DFT results

| Compound | Space group | Case | Theory | Mean atomic volume [Å³ per atom] |
|---|---|---|---|---|
| tetragonal Sc4BSb2 | I4/mmm, no. 139 | - | SevenNet-0 (machine-learned potential) | 22 |
| orthorhombic Ca3Mg | Cmcm, no. 63 | ε_[001] = +0.75%, uniaxial | r²SCAN | 38 |
| Cd4Hg2S5Se | P3m1 | - | GGA-PBEsol | 26 |
| tetragonal ZrNbV2N4 | P4/mmm, no. 123 | - | r²SCAN | 11 |
| InAl2B2As5 | P1 | Cm order with 37% unlike pairs | MACE-MPA-0 (machine-learned potential) | 20 |
| monoclinic Pb3SnSeTe2S | C2, no. 5 | - | HSE | 31 |
| tetragonal Mn5Fe2Ni7 | P4/mmm, no. 123 | - | MEAM (force field) | 12 |
| tetragonal Ir5Ni3 | I-4m2, no. 119 | (001) plane strained biaxially by -1.6% | r²SCAN | 13 |